First-principles data

At the one-shot HSE06 on r2SCAN+rVV10 orbitals and geometries level, a free-standing (001) slab of polar orthorhombic (Pca21) HfO2 with 6 cation layers (polar axis c, 1×2 cell, with 2 × (OH⁻ added on the positive face and H⁺ added on the negative face), doped with 1 Si for Hf per 52 Å² cell, dopants in the outermost cation layer at the polarization's positive face) (remark: not checked against measurements; sensitive to the arrangement of H; the k-mesh can miss a band edge) shows an ionisation potential at the positive polar surface of 7.44 eV, an ionization energy of the negative polar surface of 6.60 eV, an E_vac − E_CBM at the positive polar face of 2.16 eV, an EA of the negatively polarized surface of 1.32 eV and a calculated energy gap (counting any surface states) of 5.28 eV.
According to transition-state theory on ωB97M-V//PBE0-D3(BJ), the gas-phase reaction BMe3 + HF → BMe2F + CH4 (remark: not checked against measurements; the barrier from the reactants' complex may be much higher) has a decadic logarithm of the rate per molecule (s⁻¹) at T = 200 °C with 100 Pa of the co-reactant of -5.8, a decadic logarithm of the rate per molecule (s⁻¹) at T = 300 °C with 100 Pa of the co-reactant of -4.3 and a decadic logarithm of the rate per molecule (s⁻¹) at T = 400 °C with 100 Pa of the co-reactant of -3.2.
According to r2SCAN+rVV10, a vacuum-separated HfO2 (100) slab containing 4 cation layers and constructed from the monoclinic structure (space group P21/c) (bare) (remark: not checked against measurements) has a mean interplanar spacing of cation planes 1 and 2 over both film surfaces, indexed from each surface inwards of 2.184 Å and a mean interplanar spacing of cation planes 2 and 3 over both film surfaces, indexed from each surface inwards of 2.790 Å.
At the DFT-PBEsol level, ZnO (P6_3mc, #186) (wurtzite structure, in shear on (10-10) along [0001], other stresses relaxed) shows a τ_true at shear strain γ = 21% of 7.59 GPa, a τ_true at shear strain γ = 24.5% of 8.81 GPa and a τ_true at shear strain γ = 28% of 9.96 GPa.